DFT results

When SrCd2Ga2 (space group I4/mmm) is calculated with r2SCAN, the mean interband ε″ (800–2500 nm) is 14.